First-principles data

According to r2SCAN, an interstitial O2 molecule in amorphous InGaZnO4 of low density (5.53 g/cm³) (at a site beside a void where it rests at charge 0 as a triplet O2 molecule, with O bonded to no metal, and O bonded to no metal) (remark: a learned potential made the glass; not checked against measurements, and a related check on crystals missed; one site in one model; includes a lasting rearrangement of the glass) has an effective Hubbard correlation energy U of the defect of -0.30 eV.

At the r²SCAN+rVV10 level, the reaction GeH4(g) + H* → GeH3* + H2(g) (exchange with a surface group; the molecule's Ge atom gives one of its own H atoms to the leaving group, and takes the surface's) at a surface Ge atom next to Si on H/Si(001)-(2×1) (2.36 nm² cell) (remark: not checked against measurements) shows a surface reaction barrier from the adsorbed reactant, E_act of 2.08 eV, a transition state energy with respect to the isolated reactants of 1.89 eV, a reverse barrier from the adsorbed products of 2.33 eV and a maximum uphill energy along the full pathway through desorption, from any state to any later one of 2.08 eV.

At the r²SCAN-D4//ωB97X-D3(BJ) level, the gas-phase abstraction WH2Cp2 + CH3 → WHCp2 + CH4 (remark: the same calculation in ωB97M-V missed its lab check on transition metals' reaction enthalpies; strong spin-orbit coupling is left out) shows a heat of reaction ΔH at 298 K of -119.0 kJ/mol.

At the ωB97M-V//ωB97X-D3(BJ) level, O loss from NO₂⁺ to give NO⁺ in the gas phase (remark: not checked against measurements) shows a dissociation energy at 0 K of 2.79 eV.

According to RPBE//rev-vdW-DF2, intermetallic RuZn₃ in I4/mmm, #139 (remark: not checked against measurements) has a Gf at 200 °C (harmonic phonon calculation) of -0.095 eV/atom, a Gf at 300 °C (harmonic phonon calculation) of -0.091 eV/atom and a Gf at 400 °C (harmonic phonon calculation) of -0.086 eV/atom.

At the RPBE-D3//r²SCAN+rVV10 level, SiMe3(OH) adsorbed on bare α-Al2O3(0001) (coverage 0.73 per nm², reacted: split into SiC2H7O (on Al and O) and CH3 (on Al), 1 Si-C bond opened) (remark: not checked against measurements; other products may be lower) shows a reactive adsorption energy from the gas (negative if exothermic) of -1.84 eV.

According to transition-state theory on r²SCAN+rVV10, the etch step (*O)2Si(OH)2 + HF(g) → (*O)SiF(OH)2 + *OH (HF breaking the Si-O back bond; once the site has reacted with 1 H2O) on amorphous SiO₂ surface bearing 4.1 OH per square nanometer (at the Si that starts bonded to O at 1.61, O at 1.63, O at 1.63 and O at 1.63 Å, whose 1.63 Å bond breaks, 1.45 nm² cell) (remark: this method missed its lab check on barriers; one patch of a glass that a learned potential made; one site of one small amorphous model; the surface is metastable, as it has a lower form) has a base-10 logarithm of the reaction rate in s⁻¹ per unoccupied site, starting from the gaseous reactant at 1 Torr and 250 °C of -4.2, a base-10 logarithm of the reaction rate in s⁻¹ per unoccupied site, starting from the gaseous reactant at 1 Torr and 600 °C of -1.7, a log base 10 of the per-second reaction rate constant of the adsorbed species at 25 °C of -9.0, a log base 10 of the per-second reaction rate constant of the adsorbed species at 250 °C of -0.1 and a log base 10 of the per-second reaction rate constant of the adsorbed species at 600 °C of 4.6.

At the RPBE-D3//r²SCAN+rVV10 level, O₃ adsorbed on a β-Si₃N₄(0001) surface terminated with 6.0 NH₂ nm⁻² and 6.0 NH nm⁻² (coverage 0.67 per nm², reacted: split into O2 (on Si) and NOH2 (with NH2 from the surface, unbound), 1 O-O bond opened) (remark: not checked against measurements; other products may be lower) shows a reactive adsorption energy from the gas (negative if exothermic) of -1.27 eV.

At the r²SCAN + Boltzmann transport with a constant mean free path level, NaCl-type YSe (r2SCAN structure) (remark: this method missed its lab check; the lattice has imaginary phonons at 295 K in one or more functionals) shows a weak-field ordinary Hall coefficient at 295 K of -2.35 ×10⁻¹⁰ m³/C.

At the a collision-limit estimate on PBE0-D3(BJ) level, the gas-phase reaction AsMe2(SiMe3) → AsMe2 + SiMe3 (remark: not checked against measurements) shows a log₁₀ of the upper-bound high-pressure-limit rate coefficient in s⁻¹ at 200 °C of -10.6, a log₁₀ of the upper-bound high-pressure-limit rate coefficient in s⁻¹ at 300 °C of -5.5 and a log₁₀ of the upper-bound high-pressure-limit rate coefficient in s⁻¹ at 400 °C of -1.9.

At the r2SCAN level, an O atom (bonded to 1 In, 1 Ga and 1 Zn; 2.53 Å from the defect) at interstitial H (charge -1; as H on metal; nearest metals Ga at 1.6 Å, In at 2.4 Å, Zn at 2.9 Å, Ga at 2.9 Å and Ga at 3.0 Å) in amorphous In-Ga-Zn oxide (In:Ga:Zn = 1:3:6) (remark: such values missed their lab check; a learned potential made the glass; usually not the lowest form at this charge; the sign means little, as η is near 1) shows an oxygen-17 quadrupolar coupling C_Q of 3.35 MHz and an asymmetry ηQ of the quadrupole coupling tensor of 0.90.

According to r²SCAN+rVV10, the reaction P=O + HF → P(F)-OH of one molecule with one P=O bond in BPSG with an atomic ratio B:P:Si = 3:2:14 (modeled as Si₂₈B₆P₄O₇₅) (at one 1.45 Å bond picked as typical, with the attacked P bonded to O at 1.45, O at 1.57, O at 1.57 and O at 1.58 Å, and the double bond's O to P at 1.45 Å, the 1st of 2 such, with the molecule beside it, before it reacts) (remark: the glass is a bond-switching model) has a distance from the attacked P to the double bond's O of 1.47 Å, a distance of the molecule's fluorine atom from the attacked phosphorus atom of 3.14 Å, a separation between the incoming molecule's F and the transferred H of 0.97 Å and a distance from the double bond's O to the transferred H of 1.60 Å.

According to ωB97M-V/SMD//B3LYP-D4 with 12 explicit outer waters, the complexation equilibrium [Mn(H₂O)₆]²⁺ + C₃H₂O₄²⁻ ⇌ [Mn(C₃H₂O₄)(H₂O)₄] + 2 H₂O in water (ligand, in any protonation state: malonate) (remark: this method missed its lab check; the method's mean absolute error on like measurements is 1.8 log units) has a log10 of the stability constant at 25 °C of 4.6 and a standard reaction free energy ΔG° at 25 °C of -26.2 kJ/mol.

According to optB88-vdW//rev-vdW-DF2, cleavage of chlorine from surface-bound AlH(CH₃)Cl, with AlH(CH₃) and Cl both staying adsorbed, on RuAl(100) terminated by aluminum (remark: the same calculation in rev-vdW-DF2 missed its lab check) has an activation barrier relative to the adsorbed reactant of 0.59 eV and a TS energy vs. gas-phase reactant of -1.70 eV.

According to transition-state theory on optB88-vdW//r²SCAN+rVV10, triethylaluminium adsorbed on bare Mo(110) surface (1.12 nm² cell, gas at 10 Pa) (remark: not checked against measurements) has a log10 of the equilibrium fractional coverage of the molecular (non-dissociated) precursor state at 250 °C, ignoring its reactions of 0.0.

At the r2SCAN level, an O vacancy with added H near the interface of orthorhombic Hf0.5Zr0.5O2(100) on amorphous SiO2 (0.3 Å into the orthorhombic Hf0.5Zr0.5O2 from interface 1) (remark: one site in one model; includes a wider rearrangement of the stack; not checked against measurements) shows a binding energy with respect to atomic H (positive = exothermic binding), q = -1 → -1 of 3.20 eV and a binding energy (positive if bound) relative to a free H atom (Fermi level at the CBM of orthorhombic Hf0.5Zr0.5O2) of 3.02 eV.

According to B2GP-PLYP-D3(BJ)//ωB97X-D3(BJ), the gas-phase dissociative ionization e⁻ + GeMe3(OPh) → GeMe2(OPh)⁺ + CH3 + 2 e⁻ (remark: not checked against measurements) has a minimum energy thermochemically required for the reaction at 0 K of 9.73 eV.

According to DD-PBE0 on HSE06 geometries, Al on Si's site next to S on Si's site in diamond cubic Si in Fd-3m (charge 0, spin 1/2, about Cs symmetry, nucleus: Si with 1 S at 2.30 Å and 3 Si at 2.34 to 2.38 Å, 4.16 Å from the atom with the most spin, mean of 2 alike) has a spin-up minus spin-down electron count in the atom's Voronoi cell of 0.045 electrons.

At the HSE06 level, the complex formed by a nitrogen substitutional on oxygen and a silicon substitutional on hafnium in baddeleyite-type HfO₂ (in its lowest form at each charge) (remark: not checked against measurements) shows a relaxation volume in charge state +3 with the Fermi level at the valence band maximum of -1.7 Å^3, a relaxation volume ΔV_rel of the +3 charge state, Fermi energy at the conduction band edge of -1.5 Å^3, a strain derivative of the defect formation energy, dE_f/dε, for biaxial tension in the (001) plane, q = +3, EF at the VBM of -25 meV/% and a formation energy strain slope, uniaxial tension ∥ [100], q = +3, EF − E_VBM = 0 of -1 meV/%.

According to transition-state theory on rev-vdW-DF2//r²SCAN+rVV10 (no better than guessing on published processes), the initial uptake of AsH3 with no inhibitor on bare buckled-dimer Si(100)-p(2×2) vs a-HfO₂ (6.7 OH/nm²) (precursor at 10 Pa) (remark: this method missed its lab check on sticking probabilities; first steps on ideal surfaces, not a film's selectivity; one patch of a glass that a learned potential made; the limits are for a further step that takes 1 s or no time; this approach missed its lab check on selectivity; uptake on HfO2 may be too low) has a lower-limit uptake-rate ratio of bare silicon to HfO₂ at 400 °C (log10 scale) of 4.2, a lower-limit uptake-rate ratio of bare silicon to HfO₂ at 500 °C (log10 scale) of 2.0, a lower-limit uptake-rate ratio of bare silicon to HfO₂ at 600 °C (log10 scale) of 0.3, an upper-bound log10 relative uptake rate on clean, unpassivated Si with respect to HfO₂ at 400 °C of 16.7, an upper-bound log10 relative uptake rate on clean, unpassivated Si with respect to HfO₂ at 500 °C of 14.8 and an upper-bound log10 relative uptake rate on clean, unpassivated Si with respect to HfO₂ at 600 °C of 13.3.

At the optB88-vdW//rev-vdW-DF2 level, RuO2 adsorbed on Ru(0001) precovered with 7.9 CO per nm² (1.02 nm² cell) (remark: the same calculation in rev-vdW-DF2 missed its lab check on clean surfaces) shows an adsorption energy, with more negative values meaning stronger binding of -4.35 eV and a shift in adsorption energy vs. the clean surface (positive if weaker) of 0.60 eV.

According to r²SCAN+rVV10, the H₂O adsorbate on a bare (001)-oriented slab of β-Mo₂N-structured tetragonal W₂N (coverage 0.68 per nm², intact) (remark: this method missed its lab check; the surface is metastable, as it has a lower form) has an Ead (negative values indicate attraction to the surface) of -1.05 eV.

According to r2SCAN, a fluorine substitutional on oxygen in c-In₂O₃ (charge +1, C1 symmetry) has a ⟨d(F–In)⟩ over 2 In neighbors of the defect F of 2.258 Å and a total spin moment m_spin of 0 Bohr magnetons.

According to PBE0-D3(BJ)//ωB97X-D3(BJ), an intermediate of the gas-phase protolysis CoCp2 + HI → CoCpI + CpH (doublet, whose only reacting bonds are the old Co-C and the new H-C) (remark: not checked against measurements) has a relative enthalpy ΔH at 298 K (isolated reactants taken as zero) of 45.4 kJ/mol.